## an O vacancy holding one H in amorphous In-Ga-Zn oxide (In:Ga:Zn = 1:4:1), mean over sites
DD-PBE0 results
remark: a learned potential made the glass; not checked against measurements; leaves out levels buried in the valence band, so may be too shallow; some of its traps are shallow in r2SCAN, and may ionise in a larger cell
occupied Kohn-Sham defect level with respect to the conduction band edge, charge -1: -2.22 eV

## LiF (bulk) (Fm-3m), etch reaction LiF(s) + HCOOH(g) → Li(HCOO)(g) + HF(g)
rev-vdW-DF2//r²SCAN+rVV10 results
remark: only r2SCAN+rVV10 has a lab check's verdict
overall reaction energy per removed atom: 2.37 eV